First-principles data

1. oxygen-vacancy–nitrogen complex near the interface of m-HfO$_{2}$(001) grown on a-SiO$_{2}$, interface 1, 0.7 Å deep in the monoclinic HfO$_{2}$: HSE06 (remark: one site in one model; shallow levels aren't counted; includes a wider rearrangement of the stack; probably a metastable form; a more oxidized form may be more stable) most stable charge state with the Fermi level at the conduction-band minimum of monoclinic HfO$_{2}$ -1 e